Simulation summary

We ran PET-OMat-S (machine-learned potential) on CoPt$_3$ (I4/mmm) and found that its shear modulus (Hill average) is 74.02 GPa, its Young's modulus (Hill average) is 199.0 GPa, its elastic constant C11 is 277.0 GPa, its elastic constant C12 is 184.6 GPa, its elastic constant C13 is 177.1 GPa and its elastic constant C33 is 284.0 GPa.
We ran BLYP on Mg6RhAg (I4/mmm) and found that its energy of formation is -0.27 eV per atom.
When ordered SrS$_{0.5}$Te$_{0.5}$ (R$\bar{3}$m) (fixed Ba$_2$STe cell) is calculated with DFT (r2SCAN), the mean distance to the nearest neighbour is 3.323 Å and the mean distance from the Sr site to its 6 nearest neighbours is 3.371 Å.
We ran DD-r2SCANH on magnesite (magnesium carbonate) (R$\bar{3}$c) (under 10 GPa) and found that its computed smallest direct gap is 9.846 eV.